Simulation summary

| formula | case | functional | remark | activation energy Ea with respect to the adsorbed reactant state [eV] | ETS (relative to separated reactants) [eV] | overall activation energy (maximum energy rise from any state to any later state, desorption included) [eV] |
|---|---|---|---|---|---|---|
| α-cristobalite SiO2(101) at a single-silanol coverage of 4.9 groups/nm² | etch step (*O)3SiCl + HF(g) + H2O(g) → (*O)3SiF + HCl(g) + H2O(g) (HF replacing Cl, with H2O as the proton's relay), 1.63 nm² cell | HSE06-D3(BJ)//r2SCAN+rVV10 | r2SCAN+rVV10 missed its lab check on barriers | 1.16 | -0.07 | 1.16 |